- Ca2Bi2O7 (Imma): HSE06 formation energy -1.71 eV per atom
- niobium diphosphide (C2/m): PET-OMat-S (machine-learned potential) formation energy -0.63 eV per atom